Simulation summary

Crystal  System  Method  Remark  Result
a Si vacancy with added 3 H near the interface of pseudomorphic Si0.75Ge0.25 on Si(001)  3.4 Å into the Si0.75Ge0.25 from interface 1  DFT-r2SCAN  one site in one model; a nearby site is lower; a lower state of another sort isn't counted; not checked against measurements  total energy gain from adding 3 free H atoms, charge state 0 throughout 8.88 eV; total energy gain from adding 3 free H atoms, charge state -1 throughout 8.83 eV; Eb(3 H), free-atom reference, positive if bound, EF at EV(Si0.75Ge0.25) 8.88 eV
V_Si with 3 H atoms added, near the interface of Si2N2O on Si(001)  distance from interface 1 into the Si: 3.5 Å  DFT-HSE06  one site in one model; a nearby site is lower; a lower state of another sort isn't counted; a broken-symmetry spin state; an unsure charge correction; not checked against measurements  total energy gain from adding 3 free H atoms, charge state +2 throughout 11.54 eV; total energy gain from adding 3 free H atoms, charge state -1 throughout 9.65 eV